Relaxed structures from a DFT study of Al(CH3)2Cl adsorbed on Al/Ni-terminated NiAl(110) precovered with 3.7 (Cp) per nm²

They can include metastable forms and reference structures, such as a clean host or a free molecule. Learned potentials proposed many of the starting structures, and made any amorphous part.

A slab (Al57C32ClH36Ni56), relaxed in rev-vdW-DF2 with the first 56 atoms held:
182
Lattice="14.112 0 0 -4.704 11.6418 0 0 0 27.5" pbc="T T F"
Ni 0 0 6
Ni 7.056 0 6
Al 4.704 0.832 6
Al 11.76 0.832 6
Ni 2.352 1.663 6
Ni 9.408 1.663 6
Al 0 2.495 6
Al 7.056 2.495 6
Ni 4.704 3.326 6
Ni 11.76 3.326 6
Al 2.352 4.158 6
Al 9.408 4.158 6
Ni 0 4.989 6
Ni 7.056 4.989 6
Al -2.352 5.821 6
Al 4.704 5.821 6
Ni 2.352 6.652 6
Ni 9.408 6.652 6
Al 0 7.484 6
Al 7.056 7.484 6
Ni -2.352 8.316 6
Ni 4.704 8.316 6
Al 2.352 9.147 6
Al 9.408 9.147 6
Ni 0 9.979 6
Ni 7.056 9.979 6
Al -2.352 10.81 6
Al 4.704 10.81 6
Ni 3.528 0 8.037
Ni 10.584 0 8.037
Al 1.176 0.832 8.037
Al 8.232 0.832 8.037
Ni 5.88 1.663 8.037
Ni 12.936 1.663 8.037
Al 3.528 2.495 8.037
Al 10.584 2.495 8.037
Ni 1.176 3.326 8.037
Ni 8.232 3.326 8.037
Al -1.176 4.158 8.037
Al 5.88 4.158 8.037
Ni 3.528 4.989 8.037
Ni 10.584 4.989 8.037
Al 1.176 5.821 8.037
Al 8.232 5.821 8.037
Ni -1.176 6.652 8.037
Ni 5.88 6.652 8.037
Al 3.528 7.484 8.037
Al 10.584 7.484 8.037
Ni 1.176 8.316 8.037
Ni 8.232 8.316 8.037
Al -1.176 9.147 8.037
Al 5.88 9.147 8.037
Ni -3.528 9.979 8.037
Ni 3.528 9.979 8.037
Al 1.176 10.81 8.037
Al 8.232 10.81 8.037
Al 11.766 0.799 10.049
Al 7.078 2.46 10.038
Ni 11.781 3.301 9.991
Al 9.447 4.14 10.014
Al 11.764 5.784 10.01
Al 0.023 7.445 10.047
Al -2.358 10.763 10.05
Al 4.754 10.791 10.034
Al 4.746 0.804 10.054
Ni 2.36 1.626 10.102
Ni 9.435 1.628 10.08
Al 0.029 2.479 10.051
Ni 4.733 3.296 10.109
Al 2.355 4.104 10.054
Ni 0.025 4.947 10.076
Ni 7.095 4.97 10.098
Al 4.756 5.804 10.055
Ni 2.381 6.614 10.07
Ni 9.406 6.639 10.065
Al 7.057 7.45 10.053
Ni -2.341 8.281 10.096
Ni 4.726 8.287 10.108
Al 2.347 9.086 10.051
Al 9.451 9.142 10.05
Ni 0.017 9.935 10.111
Ni 7.089 9.961 10.074
Ni -4.697 11.627 10.073
Ni 2.37 11.6 10.065
Ni 12.953 1.635 11.909
Ni 8.316 3.299 11.889
Ni 3.572 4.947 11.889
Ni 10.619 4.948 11.949
Ni -1.195 6.562 11.91
Ni 8.275 8.284 11.895
Ni 3.579 9.927 11.863
Ni -1.174 11.592 11.903
Ni 5.957 1.649 12.013
Ni 1.151 8.237 12.031
Ni 5.903 11.608 12.036
Al 10.641 2.504 12.134
Ni 1.181 3.236 12.078
Al -1.204 4.113 12.128
Ni 5.948 6.614 12.063
Ni -3.483 9.915 12.071
Al 1.185 0.774 12.195
Al 8.264 0.762 12.152
Al 3.581 2.429 12.164
Al 5.942 4.131 12.197
Al 8.31 5.744 12.243
Al 1.213 5.761 12.15
Al 3.561 7.417 12.214
Al 10.6 7.385 12.185
Al -1.169 9.068 12.195
Al 5.961 9.115 12.204
Al 1.231 10.752 12.19
Al 8.272 10.777 12.215
H 6.044 1.96 13.808
H 0.867 8.335 13.843
H 10.21 0.087 13.912
C 6.575 0.983 13.97
H 5.859 6.873 14.014
C 1.618 7.508 13.991
C 6.438 5.935 14.139
C 6.294 10.957 14.063
C 1.275 2.72 14.24
H 2.935 4.207 14.242
H -3.317 10.425 14.171
C 2.643 3.162 14.298
C -2.919 9.409 14.252
H 0.417 3.377 14.376
C 2.953 7.848 14.445
H 3.303 8.876 14.371
H 0.093 11.388 14.436
H 12.683 0.675 14.528
H 8.586 1.795 14.541
C 7.818 5.899 14.544
H 9.308 8.315 14.515
C 10.392 8.266 14.523
C 1.177 11.458 14.469
C 7.892 0.953 14.555
H 4.778 4.536 14.638
C 5.85 4.698 14.58
H 0.295 5.796 14.622
H 8.466 6.767 14.576
C -1.567 9.085 14.616
H 4.997 9.201 14.584
C 5.989 9.64 14.569
C 7.586 11.304 14.59
C 1.279 1.345 14.683
C 1.269 6.282 14.664
C 3.442 2.085 14.759
H -0.766 9.804 14.764
H 0.4 0.768 14.951
C 2.594 0.987 15.014
H 4.498 2.137 15.001
C -2.887 7.272 15.125
C 8.04 4.689 15.244
C -1.571 7.784 15.161
C 6.841 3.974 15.289
H 10.942 6.235 15.315
C 3.341 6.9 15.421
C 7.052 9.242 15.41
C 8.021 10.258 15.432
C 2.036 10.793 15.376
C 3.257 11.476 15.418
H 2.886 0.04 15.462
C 2.317 5.954 15.551
H -0.702 7.27 15.555
H 8.989 4.374 15.674
H 6.693 3.022 15.793
H 4.269 6.912 15.991
H 7.091 8.311 15.973
H 1.781 9.908 15.958
H 8.938 10.249 16.022
H 4.114 11.21 16.035
H 2.316 5.111 16.24
H 8.654 7.487 17.279
Al -2.891 7.846 17.533
Cl -2.91 10.018 17.578
H 9.444 5.964 17.742
H -1.112 5.988 17.823
C 9.458 7.055 17.891
H -0.352 7.584 18.038
C -1.264 7 18.239
H 9.193 7.24 18.946
H -1.342 6.882 19.332

A slab (Al57C32ClH36Ni56), relaxed in rev-vdW-DF2 with the first 56 atoms held:
182
Lattice="14.112 0 0 -4.704 11.6418 0 0 0 27.5" pbc="T T F"
Ni 0 0 6
Ni 7.056 0 6
Al 4.704 0.832 6
Al 11.76 0.832 6
Ni 2.352 1.663 6
Ni 9.408 1.663 6
Al 0 2.495 6
Al 7.056 2.495 6
Ni 4.704 3.326 6
Ni 11.76 3.326 6
Al 2.352 4.158 6
Al 9.408 4.158 6
Ni 0 4.989 6
Ni 7.056 4.989 6
Al -2.352 5.821 6
Al 4.704 5.821 6
Ni 2.352 6.652 6
Ni 9.408 6.652 6
Al 0 7.484 6
Al 7.056 7.484 6
Ni -2.352 8.316 6
Ni 4.704 8.316 6
Al 2.352 9.147 6
Al 9.408 9.147 6
Ni 0 9.979 6
Ni 7.056 9.979 6
Al -2.352 10.81 6
Al 4.704 10.81 6
Ni 3.528 0 8.037
Ni 10.584 0 8.037
Al 1.176 0.832 8.037
Al 8.232 0.832 8.037
Ni 5.88 1.663 8.037
Ni 12.936 1.663 8.037
Al 3.528 2.495 8.037
Al 10.584 2.495 8.037
Ni 1.176 3.326 8.037
Ni 8.232 3.326 8.037
Al -1.176 4.158 8.037
Al 5.88 4.158 8.037
Ni 3.528 4.989 8.037
Ni 10.584 4.989 8.037
Al 1.176 5.821 8.037
Al 8.232 5.821 8.037
Ni -1.176 6.652 8.037
Ni 5.88 6.652 8.037
Al 3.528 7.484 8.037
Al 10.584 7.484 8.037
Ni 1.176 8.316 8.037
Ni 8.232 8.316 8.037
Al -1.176 9.147 8.037
Al 5.88 9.147 8.037
Ni -3.528 9.979 8.037
Ni 3.528 9.979 8.037
Al 1.176 10.81 8.037
Al 8.232 10.81 8.037
Al 4.699 0.818 10.035
Al 11.736 0.824 10.029
Al 0.024 2.506 10.015
Al 7.054 2.503 10.002
Ni 4.709 3.342 10.034
Al 2.372 4.144 10.047
Al 9.393 4.18 9.99
Ni 2.334 6.611 10.017
Al 7.039 7.474 10.026
Al 2.356 9.13 9.977
Ni 0.01 0.008 10.066
Ni 7.055 -0.001 10.056
Ni 2.367 1.635 10.085
Ni 9.405 1.669 10.07
Ni 11.746 3.331 10.053
Ni 0.011 5.001 10.145
Ni 7.005 4.988 10.082
Al -2.337 5.843 10.069
Al 4.704 5.83 10.098
Ni 9.438 6.699 10.068
Al -0.035 7.475 10.068
Ni 4.735 8.329 10.097
Al 9.423 9.177 10.074
Ni 0.011 9.975 10.097
Ni 7.035 9.984 10.132
Al -2.338 10.796 10.081
Al 4.709 10.83 10.062
Ni -2.388 8.3 10.266
Ni 5.906 1.699 11.876
Ni 12.924 1.691 11.853
Ni 8.223 3.348 11.869
Ni 10.517 4.974 11.897
Ni 1.242 8.323 11.881
Ni 8.186 8.306 11.894
Ni 3.479 9.917 11.881
Ni 3.589 0.023 12.013
Ni 10.583 0.041 12.013
Ni 1.176 3.338 11.954
Al 3.464 7.426 12.043
Ni -3.506 10.008 12.036
Al 3.551 2.523 12.133
Al -1.198 4.105 12.121
Ni 3.547 4.936 12.062
Al 8.228 5.808 12.054
Ni -1.173 6.625 12.092
Ni 5.905 6.746 12.073
Al 1.136 0.888 12.212
Al 8.199 0.871 12.194
Al 10.531 2.532 12.204
Al 1.238 5.825 12.217
Al -1.077 9.126 12.227
Al 1.233 10.794 12.212
Al 8.231 10.864 12.186
Al 5.898 4.147 12.286
Al 5.852 9.186 12.286
Al 10.542 7.464 12.494
H 3.544 0.18 13.826
H -3.432 9.905 13.81
H 5.183 6.716 13.902
H 6.099 11.493 13.913
C 10.104 0.71 14.027
C -4.092 10.812 13.965
C -0.444 10.983 14.025
C -0.995 6.233 14.206
C 5.767 7.61 14.205
H 4.063 9.101 14.2
H 11.443 4.75 14.309
C -1.598 4.921 14.253
H 9.017 7.917 14.266
H 6.051 0.605 14.429
H 8.128 9.681 14.408
C 8.653 10.636 14.425
H 3.518 11.217 14.427
C 8.737 0.533 14.452
C 10.528 1.988 14.537
C -0.587 3.965 14.502
Al 3.886 4.462 14.537
C 0.409 6.034 14.488
H -1.542 7.121 14.524
C 5.101 8.891 14.477
C 0.887 11.261 14.496
C 1.098 0.355 14.628
H 11.568 2.299 14.59
H -0.707 2.893 14.622
H 9.292 5.277 14.597
C 9.953 7.452 14.627
H -1.82 9.303 14.637
C -0.81 9.698 14.558
H 2.126 0.69 14.683
Cl 6.241 4.191 14.659
C 0.638 4.66 14.663
H 1.12 6.832 14.69
H 1.567 4.174 14.933
H 4.029 1.877 15.149
C 9.775 6.087 15.146
C 8.378 1.651 15.243
C 6.782 7.47 15.192
C 9.46 2.533 15.29
H 7.428 6.606 15.304
H 3.228 6.966 15.292
C 1.287 10.188 15.333
C 13.082 0.007 15.377
C 0.259 9.246 15.369
C 0.09 0.826 15.497
C 3.533 2.773 15.551
C 5.729 9.45 15.612
H 7.415 1.812 15.722
C 3.499 6.003 15.746
C 10.578 8.177 15.744
H 2.482 2.522 15.756
H 9.473 3.481 15.82
H -3.402 9.253 15.812
H 12.161 0.097 15.948
H 2.228 10.12 15.878
H 0.252 8.333 15.96
C 6.754 8.583 16.036
H 5.433 10.379 16.098
H 0.2 1.665 16.183
H 2.682 5.706 16.426
C 10.326 6.001 16.401
H 4.396 6.179 16.365
H 4.008 2.971 16.531
C 10.822 7.299 16.771
H 7.425 8.751 16.878
H 10.393 5.107 17.021
H -2.83 7.55 17.727

A slab (Al57C32ClH36Ni56), relaxed in rev-vdW-DF2 with the first 56 atoms held:
182
Lattice="14.112 0 0 -4.704 11.6418 0 0 0 27.5" pbc="T T F"
Ni 0 0 6
Ni 7.056 0 6
Al 4.704 0.832 6
Al 11.76 0.832 6
Ni 2.352 1.663 6
Ni 9.408 1.663 6
Al 0 2.495 6
Al 7.056 2.495 6
Ni 4.704 3.326 6
Ni 11.76 3.326 6
Al 2.352 4.158 6
Al 9.408 4.158 6
Ni 0 4.989 6
Ni 7.056 4.989 6
Al -2.352 5.821 6
Al 4.704 5.821 6
Ni 2.352 6.652 6
Ni 9.408 6.652 6
Al 0 7.484 6
Al 7.056 7.484 6
Ni -2.352 8.316 6
Ni 4.704 8.316 6
Al 2.352 9.147 6
Al 9.408 9.147 6
Ni 0 9.979 6
Ni 7.056 9.979 6
Al -2.352 10.81 6
Al 4.704 10.81 6
Ni 3.528 0 8.037
Ni 10.584 0 8.037
Al 1.176 0.832 8.037
Al 8.232 0.832 8.037
Ni 5.88 1.663 8.037
Ni 12.936 1.663 8.037
Al 3.528 2.495 8.037
Al 10.584 2.495 8.037
Ni 1.176 3.326 8.037
Ni 8.232 3.326 8.037
Al -1.176 4.158 8.037
Al 5.88 4.158 8.037
Ni 3.528 4.989 8.037
Ni 10.584 4.989 8.037
Al 1.176 5.821 8.037
Al 8.232 5.821 8.037
Ni -1.176 6.652 8.037
Ni 5.88 6.652 8.037
Al 3.528 7.484 8.037
Al 10.584 7.484 8.037
Ni 1.176 8.316 8.037
Ni 8.232 8.316 8.037
Al -1.176 9.147 8.037
Al 5.88 9.147 8.037
Ni -3.528 9.979 8.037
Ni 3.528 9.979 8.037
Al 1.176 10.81 8.037
Al 8.232 10.81 8.037
Al 0.023 2.473 10.038
Al 7.073 2.46 10.042
Ni 11.778 3.302 9.988
Al 9.444 4.139 10.011
Al 4.762 5.811 10.047
Al 11.766 5.788 10.008
Al 4.753 10.793 10.039
Al 4.745 0.808 10.055
Al 11.765 0.801 10.052
Ni 2.364 1.625 10.069
Ni 9.43 1.626 10.08
Ni 4.729 3.293 10.12
Al 2.354 4.099 10.062
Ni 0.023 4.949 10.084
Ni 7.097 4.973 10.096
Ni 2.382 6.617 10.064
Ni 9.401 6.64 10.055
Al 0.026 7.446 10.053
Al 7.058 7.456 10.057
Ni -2.33 8.29 10.099
Ni 4.725 8.296 10.105
Al 2.347 9.089 10.053
Al 9.453 9.144 10.052
Ni 0.013 9.939 10.119
Ni 7.088 9.964 10.075
Al -2.363 10.763 10.055
Ni -4.695 11.623 10.072
Ni 2.366 11.6 10.066
Ni 12.962 1.635 11.911
Ni 8.315 3.298 11.891
Ni 3.593 4.959 11.874
Ni 10.614 4.95 11.938
Ni -1.197 6.571 11.915
Ni 8.275 8.303 11.899
Ni 3.572 9.931 11.87
Ni -1.166 11.588 11.89
Ni 5.94 1.658 12.024
Ni 1.119 3.259 12.044
Ni 1.166 8.229 12.034
Ni 5.904 11.618 12.045
Al 10.639 2.505 12.132
Al -1.224 4.116 12.139
Ni 5.949 6.616 12.064
Al 10.595 7.388 12.138
Ni -3.482 9.901 12.106
Al 1.216 0.784 12.182
Al 8.251 0.769 12.155
Al 3.551 2.432 12.195
Al 5.953 4.137 12.193
Al 1.235 5.755 12.158
Al 8.316 5.754 12.234
Al 3.571 7.421 12.216
Al -1.16 9.077 12.213
Al 5.958 9.124 12.211
Al 1.225 10.751 12.202
Al 8.277 10.793 12.213
H 5.956 1.96 13.848
H 10.173 0.108 13.928
H 0.847 3.414 13.938
H 0.859 8.276 13.878
C 6.502 0.986 13.981
H 5.882 6.88 14.04
C 1.612 7.456 14.01
C 1.616 2.616 14.07
C 6.271 10.996 14.083
C 6.502 5.97 14.161
H 3.348 3.963 14.259
C -2.884 9.544 14.31
H -3.189 10.587 14.344
C 2.997 2.938 14.362
H 3.3 8.809 14.441
H 0.009 11.41 14.435
C 7.9 5.993 14.502
H 8.497 6.897 14.522
C 2.946 7.781 14.472
C 10.361 8.44 14.523
H 9.28 8.536 14.531
C 1.097 11.454 14.455
H 12.632 0.742 14.576
C 7.823 0.931 14.557
H 8.531 1.762 14.552
C 5.99 4.711 14.619
H 0.304 5.705 14.581
C 1.281 6.186 14.611
C -1.54 9.092 14.581
H 4.998 9.214 14.576
C 5.983 9.669 14.579
C 7.541 11.369 14.64
C 1.337 1.387 14.749
H 4.934 4.492 14.721
H 0.358 0.926 14.839
H -0.7 9.746 14.794
C 11.144 7.335 14.983
C -1.614 7.747 14.99
H 10.803 6.302 15.075
C 8.204 4.787 15.183
C 3.493 1.954 15.254
C 7.04 4.022 15.273
H -0.775 7.144 15.314
C 1.955 10.765 15.346
C 3.353 6.779 15.385
C 7.036 9.29 15.438
C 3.182 11.435 15.396
C 2.488 1.005 15.472
C 2.343 5.812 15.463
C 7.981 10.33 15.484
H 9.185 4.505 15.565
H 4.485 1.939 15.7
H 6.951 3.06 15.77
H 4.285 6.77 15.948
H 1.693 9.873 15.915
H 7.09 8.356 15.995
H 4.04 11.147 16
H 2.567 0.131 16.119
H 2.352 4.93 16.099
H 8.891 10.338 16.085
H -1.688 5.333 17.198
H 8.814 6.416 17.314
Al -2.952 7.584 17.419
H 8.648 8.165 17.623
H -0.561 6.606 17.724
C -1.589 6.228 17.837
C 9.263 7.278 17.83
Cl -2.392 9.65 17.781
H -1.697 5.885 18.879
H 9.181 7.082 18.913

A slab (Al57C32ClH36Ni56), relaxed in rev-vdW-DF2 with the first 56 atoms held:
182
Lattice="14.112 0 0 -4.704 11.6418 0 0 0 27.5" pbc="T T F"
Ni 0 0 6
Ni 7.056 0 6
Al 4.704 0.832 6
Al 11.76 0.832 6
Ni 2.352 1.663 6
Ni 9.408 1.663 6
Al 0 2.495 6
Al 7.056 2.495 6
Ni 4.704 3.326 6
Ni 11.76 3.326 6
Al 2.352 4.158 6
Al 9.408 4.158 6
Ni 0 4.989 6
Ni 7.056 4.989 6
Al -2.352 5.821 6
Al 4.704 5.821 6
Ni 2.352 6.652 6
Ni 9.408 6.652 6
Al 0 7.484 6
Al 7.056 7.484 6
Ni -2.352 8.316 6
Ni 4.704 8.316 6
Al 2.352 9.147 6
Al 9.408 9.147 6
Ni 0 9.979 6
Ni 7.056 9.979 6
Al -2.352 10.81 6
Al 4.704 10.81 6
Ni 3.528 0 8.037
Ni 10.584 0 8.037
Al 1.176 0.832 8.037
Al 8.232 0.832 8.037
Ni 5.88 1.663 8.037
Ni 12.936 1.663 8.037
Al 3.528 2.495 8.037
Al 10.584 2.495 8.037
Ni 1.176 3.326 8.037
Ni 8.232 3.326 8.037
Al -1.176 4.158 8.037
Al 5.88 4.158 8.037
Ni 3.528 4.989 8.037
Ni 10.584 4.989 8.037
Al 1.176 5.821 8.037
Al 8.232 5.821 8.037
Ni -1.176 6.652 8.037
Ni 5.88 6.652 8.037
Al 3.528 7.484 8.037
Al 10.584 7.484 8.037
Ni 1.176 8.316 8.037
Ni 8.232 8.316 8.037
Al -1.176 9.147 8.037
Al 5.88 9.147 8.037
Ni -3.528 9.979 8.037
Ni 3.528 9.979 8.037
Al 1.176 10.81 8.037
Al 8.232 10.81 8.037
Al 4.733 0.815 10.016
Al 11.768 0.783 10.026
Al 7.079 2.474 10.026
Al 9.452 4.133 10.046
Al 2.405 4.152 10.007
Ni -0.029 4.937 10.015
Ni 7.074 4.978 10.028
Al 4.724 5.792 10.047
Al 11.752 5.774 10.039
Ni 9.409 6.595 10.028
Al -0.007 7.439 10.04
Al 7.109 7.479 10.036
Ni 2.364 1.644 10.069
Ni 9.385 1.603 10.066
Al 0.003 2.411 10.058
Ni 4.732 3.325 10.124
Ni 11.811 3.294 10.1
Ni 2.38 6.651 10.052
Ni -2.316 8.29 10.114
Ni 4.772 8.324 10.083
Al 2.373 9.136 10.122
Al 9.438 9.116 10.07
Ni 7.092 9.927 10.088
Al -2.336 10.774 10.063
Al 4.71 10.773 10.077
Ni 2.399 11.619 10.112
Ni 9.427 11.575 10.139
Ni 0.022 9.937 10.163
Ni 3.604 0.035 11.926
Ni 5.942 1.647 11.928
Ni 1.261 3.314 11.852
Ni 8.259 3.292 11.915
Ni 5.974 6.631 11.896
Ni 12.833 1.568 12.014
Al 10.56 2.453 12.045
Al 1.203 5.747 11.961
Ni -1.232 6.534 12.007
Al 3.609 7.414 12.021
Al 10.541 7.436 12.018
Ni 1.063 8.177 12.042
Ni 5.893 11.568 11.958
Ni 3.559 4.945 12.067
Ni 10.635 4.91 12.092
Ni 8.289 8.204 12.076
Ni -3.477 9.935 12.059
Ni 3.727 9.873 12.119
Al 1.207 0.811 12.204
Al 3.591 2.444 12.171
Al -1.062 4.064 12.161
Al 5.964 4.112 12.191
Al 8.273 5.756 12.153
Al -1.194 9.103 12.232
Al 8.287 10.731 12.22
Al 1.211 10.847 12.16
Al 6.036 9.093 12.379
Al 8.278 0.804 12.518
H 12.606 1.792 13.726
H -3.382 10.059 13.837
C 13.391 0.976 13.931
C -1.595 5.503 13.932
H -1.263 6.576 13.878
C 1.837 7.83 13.943
H 0.861 2.5 14.014
C 3.196 8.39 13.967
C 0.92 8.922 14.021
C -2.293 9.746 14.049
C 3.09 9.829 14.105
C 1.674 10.167 14.139
C 3.678 4.821 14.217
H 3.275 0.184 14.281
C 0.607 1.477 14.296
H 8.454 2.48 14.279
C 5.114 4.893 14.344
C 11.134 5.169 14.258
H 10.339 5.91 14.312
H 5.675 5.826 14.372
H 1.595 6.854 14.37
H 4.027 7.867 14.448
H 3.043 5.662 14.486
Al 8.189 7.642 14.542
H -0.065 8.787 14.46
H 10.739 1.111 14.556
C 8.495 1.429 14.618
C 3.322 3.467 14.569
C -0.779 4.507 14.583
H 0.307 4.547 14.649
H 7.964 4.862 14.587
H 3.848 10.409 14.633
C 5.601 3.614 14.692
C -1.533 10.824 14.702
C 4.487 2.74 14.83
H 2.312 3.131 14.765
Cl 6.14 8.742 14.845
H 1.31 10.99 14.752
C 13.039 0.021 14.941
H 6.63 3.365 14.921
H -2.775 7.704 14.902
C -2.233 8.638 15.003
H 7.406 11.098 14.989
C 9.796 0.925 15.064
H 4.533 1.692 15.114
C 11.157 4.03 15.107
C 8.032 5.748 15.235
C 12.483 3.639 15.308
C 0.954 0.9 15.542
H 10.283 3.555 15.548
C 7.563 1.034 15.674
H 6.511 1.296 15.717
C 14.051 0.015 15.917
H 12.814 2.8 15.92
H 8.918 5.609 15.873
H 7.162 5.731 15.913
C -1.049 10.374 15.908
H 9.72 9.312 15.992
H 1.837 1.133 16.134
C 9.096 8.43 16.122
C -1.49 9.02 16.098
C 9.629 0.219 16.233
C 8.243 0.302 16.618
H 9.711 7.657 16.608
H -0.431 10.938 16.608
H 8.276 8.683 16.819
H 9.33 11.077 16.836
H 5.702 11.333 16.783
H -1.283 8.402 16.971
H 3.105 11.487 17.508

A slab (Al57C32ClH36Ni56), relaxed in rev-vdW-DF2 with the first 56 atoms held:
182
Lattice="14.112 0 0 -4.704 11.6418 0 0 0 25" pbc="T T F"
Ni 0 0 6
Ni 7.056 0 6
Al 4.704 0.832 6
Al 11.76 0.832 6
Ni 2.352 1.663 6
Ni 9.408 1.663 6
Al 0 2.495 6
Al 7.056 2.495 6
Ni 4.704 3.326 6
Ni 11.76 3.326 6
Al 2.352 4.158 6
Al 9.408 4.158 6
Ni 0 4.989 6
Ni 7.056 4.989 6
Al -2.352 5.821 6
Al 4.704 5.821 6
Ni 2.352 6.652 6
Ni 9.408 6.652 6
Al 0 7.484 6
Al 7.056 7.484 6
Ni -2.352 8.316 6
Ni 4.704 8.316 6
Al 2.352 9.147 6
Al 9.408 9.147 6
Ni 0 9.979 6
Ni 7.056 9.979 6
Al -2.352 10.81 6
Al 4.704 10.81 6
Ni 3.528 0 8.037
Ni 10.584 0 8.037
Al 1.176 0.832 8.037
Al 8.232 0.832 8.037
Ni 5.88 1.663 8.037
Ni 12.936 1.663 8.037
Al 3.528 2.495 8.037
Al 10.584 2.495 8.037
Ni 1.176 3.326 8.037
Ni 8.232 3.326 8.037
Al -1.176 4.158 8.037
Al 5.88 4.158 8.037
Ni 3.528 4.989 8.037
Ni 10.584 4.989 8.037
Al 1.176 5.821 8.037
Al 8.232 5.821 8.037
Ni -1.176 6.652 8.037
Ni 5.88 6.652 8.037
Al 3.528 7.484 8.037
Al 10.584 7.484 8.037
Ni 1.176 8.316 8.037
Ni 8.232 8.316 8.037
Al -1.176 9.147 8.037
Al 5.88 9.147 8.037
Ni -3.528 9.979 8.037
Ni 3.528 9.979 8.037
Al 1.176 10.81 8.037
Al 8.232 10.81 8.037
Al 4.731 0.806 10.018
Al 0.041 2.489 10.036
Al 7.076 2.462 10.047
Ni 11.777 3.292 10.032
Al 2.357 4.117 10.042
Al 4.757 5.806 10.041
Al 11.765 5.765 10.039
Al 0.019 7.455 10.032
Al 2.343 9.094 10.039
Al 9.434 9.139 10.039
Al -2.362 10.768 10.025
Al 4.739 10.792 10.012
Al 11.762 0.798 10.055
Ni 2.365 1.639 10.066
Ni 9.441 1.639 10.13
Ni 4.714 3.293 10.113
Al 9.465 4.146 10.057
Ni 0.027 4.961 10.097
Ni 7.106 4.985 10.138
Ni 2.38 6.626 10.07
Ni 9.429 6.636 10.106
Al 7.069 7.456 10.057
Ni -2.368 8.276 10.119
Ni 4.722 8.277 10.095
Ni 0.013 9.944 10.089
Ni 7.083 9.956 10.077
Ni -4.682 11.613 10.1
Ni 2.365 11.611 10.059
Ni 12.984 1.66 11.886
Ni 8.299 3.308 11.92
Ni 3.555 4.972 11.875
Ni -1.169 6.614 11.906
Ni 8.281 8.296 11.918
Ni 3.562 9.934 11.853
Ni -1.17 11.596 11.863
Ni 5.868 1.599 11.981
Ni 1.193 3.312 12.047
Ni 1.127 8.275 12.023
Ni 5.846 11.592 12.003
Al 5.93 4.087 12.128
Ni 10.678 4.903 12.1
Ni 5.947 6.62 12.069
Al -1.187 9.13 12.136
Ni -3.517 9.979 12.05
Al 1.218 0.824 12.174
Al 8.219 0.771 12.173
Al 3.532 2.432 12.184
Al -1.17 4.118 12.168
Al 1.227 5.797 12.174
Al 8.336 5.756 12.218
Al 10.63 7.368 12.178
Al 3.535 7.463 12.197
Al 5.933 9.118 12.151
Al 1.224 10.75 12.172
Al 8.219 10.822 12.185
Al 10.638 2.473 12.29
H 5.61 1.704 13.748
H 10.274 0.051 13.78
H 0.834 8.427 13.84
C 6.327 0.853 13.925
H 1.231 3.611 13.851
C 1.827 2.671 14.019
C 1.544 7.56 13.971
C 6.333 10.879 13.959
C 9.994 8.645 14.106
H 8.9 8.659 14.1
H 4.39 5.304 14.245
C 5.475 5.251 14.217
C 6.292 6.422 14.177
C -3.301 9.826 14.152
H 12.744 0.576 14.394
H 8.207 1.958 14.438
H 3.768 3.672 14.438
H 5.92 7.415 14.4
H -3.703 10.806 14.378
H 0.053 11.031 14.441
C 7.646 1.028 14.475
C 3.194 2.757 14.483
C 6.301 4.137 14.539
H 0.085 5.924 14.476
C 7.636 6 14.499
C 10.799 7.542 14.496
C 2.864 7.803 14.51
H 3.292 8.801 14.482
C 7.641 11.212 14.489
C 1.111 11.269 14.478
C 1.097 6.317 14.551
H 4.909 9.291 14.616
C -2.001 9.403 14.622
H 0.197 1.303 14.676
C 1.26 1.519 14.661
C 7.622 4.613 14.724
H 10.421 6.551 14.708
C 5.912 9.699 14.659
Cl 10.625 2.236 14.83
H 5.961 3.147 14.815
Al 11.436 4.36 14.803
H 8.432 6.684 14.778
C -2.023 8.025 14.838
H 8.476 4.005 15.007
H -1.224 10.079 14.961
H -0.064 3.662 15.247
H -1.199 7.427 15.221
C 3.408 1.715 15.416
C 2.067 10.765 15.392
C 3.185 11.605 15.377
C 2.232 0.966 15.522
C 2.081 5.876 15.464
C 3.14 6.792 15.46
C 7.936 10.3 15.525
C 6.894 9.367 15.613
C -0.937 4.094 15.739
H 4.323 1.543 15.982
H 1.938 9.885 16.019
H 4.088 11.485 15.974
H 2.01 4.981 16.081
H 4.027 6.738 16.089
H 2.084 0.113 16.182
H 8.818 10.322 16.164
H -0.624 5.008 16.267
H 9.416 5.547 16.314
H 6.841 8.539 16.32
C 10.426 5.127 16.36
H -1.246 3.373 16.518
H 11.073 5.876 16.846
H 10.38 4.252 17.035
